* amorphous (Al2O3)0.473(B2O3)0.312(TiO2)0.214: r²SCAN with HSE06's shift (remark: a learned potential made the glass) calculated Tauc gap 4.14 eV, refractive index at 633 nm 1.711
* amorphous Ge39Te54Se7: r²SCAN with HSE06's shift (remark: a learned potential made the glass) refractive index at 1550 nm 4.466
* amorphous Ga12Ge20Se68: r²SCAN+D3 (remark: a learned potential made the glass) formation energy -0.283 eV/atom
* amorphous Al61Mg23Ca16 oxynitride with 47% N: r²SCAN with HSE06's shift (remark: a learned potential made the glass) calculated Tauc gap 3.69 eV, refractive index at 633 nm 1.907
* amorphous As45Te35Se15S5: r²SCAN with HSE06's shift (remark: a learned potential made the glass) refractive index at 1550 nm 3.774
* amorphous P11Se89: r²SCAN (remark: a learned potential made the glass) static dielectric constant 9.11
* amorphous Si0.87Mg0.13O0.877N0.662: r²SCAN with HSE06's shift (remark: a learned potential made the glass) calculated Tauc gap 5.30 eV, refractive index at 633 nm 1.751
* amorphous (PbO)0.37(TeO2)0.63: r²SCAN with HSE06's shift (remark: a learned potential made the glass) calculated Tauc gap 3.49 eV, refractive index at 633 nm 2.213
* amorphous Fe68P18B14: r²SCAN (remark: a learned potential made the glass) density 6.873 g/cm³, mean coordination 11.8, mean bond length 2.472 Å, formation energy -0.111 eV/atom
* amorphous As35Sb31Se34: r²SCAN with HSE06's shift (remark: a learned potential made the glass; this method failed a lab check: Tauc gap, between like materials) calculated Tauc gap 0.833 eV
* amorphous Sb35Te54S11: r²SCAN with HSE06's shift (remark: a learned potential made the glass) refractive index at 1550 nm 4.841
* amorphous Al59Si30Y11 oxide: r²SCAN with HSE06's shift (remark: a learned potential made the glass) calculated Tauc gap 6.16 eV, refractive index at 633 nm 1.654
* amorphous Al0.54La0.46O1.39N0.073: r²SCAN (remark: a learned potential made the glass) static dielectric constant 16.4
* amorphous Ge30Sb19Sn12Te39: r²SCAN with HSE06's shift (remark: a learned potential made the glass; this method failed a lab check: Tauc gap, between like materials) calculated Tauc gap 0.304 eV
* amorphous Zn63Sn26In11 oxide: r²SCAN (remark: a learned potential made the glass) static dielectric constant 13.9
* amorphous (HfO2)0.519(ZrO2)0.328(Y2O3)0.058(SiO2)0.095: r²SCAN+rVV10 (remark: a learned potential made the glass) density 7.123 g/cm³, Young's modulus 133 GPa, mean coordination of the cations 6.22, mean bond length 2.108 Å, formation energy -3.65 eV/atom
* amorphous Si12Te88: r²SCAN with HSE06's shift (remark: a learned potential made the glass) refractive index at 1550 nm 4.280
* amorphous Ga6Ge37As26S31: r²SCAN with HSE06's shift (remark: a learned potential made the glass) refractive index at 1550 nm 3.794
* amorphous (Lu2O3)0.5(Ta2O5)0.5: r²SCAN+rVV10 (remark: a learned potential made the glass) density 8.577 g/cm³, Young's modulus 114 GPa, mean coordination of the cations 6.14, mean bond length 2.115 Å, formation energy -3.40 eV/atom
* amorphous Si49Se51: r²SCAN with HSE06's shift (remark: a learned potential made the glass; this method failed a lab check: Tauc gap, between like materials) calculated Tauc gap 2.01 eV
* amorphous (La2O3)0.351(HfO2)0.649: r²SCAN with HSE06's shift (remark: a learned potential made the glass) calculated Tauc gap 5.39 eV, refractive index at 633 nm 2.053
* amorphous Ge30Te34S36: r²SCAN with HSE06's shift (remark: a learned potential made the glass; this method failed a lab check: Tauc gap, between like materials) calculated Tauc gap 0.817 eV
* amorphous Sb38Ag6Se36Te20: r²SCAN with HSE06's shift (remark: a learned potential made the glass) refractive index at 1550 nm 4.007
* amorphous Fe65Ta17B18: r²SCAN (remark: a learned potential made the glass) density 9.790 g/cm³, mean coordination 12.1, mean bond length 2.553 Å, formation energy 0.0324 eV/atom
* amorphous (SiO2)0.901(Y2O3)0.066(Al2O3)0.033: r²SCAN+rVV10 (remark: a learned potential made the glass) density 2.614 g/cm³, Young's modulus 69.9 GPa, mean coordination of the cations 4.23, mean bond length 1.745 Å, formation energy -3.07 eV/atom
* amorphous Ge14As46S40: r²SCAN (remark: a learned potential made the glass) static dielectric constant 10.1
* amorphous Hf0.44Sc0.31Al0.25O1.086N0.422: r²SCAN (remark: a learned potential made the glass) static dielectric constant 19.6
* amorphous (TiO2)0.457(HfO2)0.4(Al2O3)0.143: r²SCAN (remark: a learned potential made the glass) static dielectric constant 18.1
* amorphous (SiO2)0.857(B2O3)0.143: r²SCAN with HSE06's shift (remark: a learned potential made the glass) calculated Tauc gap 8.29 eV, refractive index at 633 nm 1.458
* amorphous (Nb2O5)0.471(ZrO2)0.529: r²SCAN+rVV10 (remark: a learned potential made the glass) density 4.758 g/cm³, Young's modulus 91.3 GPa, mean coordination of the cations 5.94, mean bond length 2.030 Å, formation energy -3.11 eV/atom
* amorphous (HfO2)0.421(Al2O3)0.17(ZrO2)0.269(SiO2)0.14: r²SCAN with HSE06's shift (remark: a learned potential made the glass) calculated Tauc gap 5.59 eV, refractive index at 633 nm 1.922
* amorphous (Ta2O5)0.291(HfO2)0.507(La2O3)0.201: r²SCAN with HSE06's shift (remark: a learned potential made the glass) calculated Tauc gap 5.03 eV, refractive index at 633 nm 2.079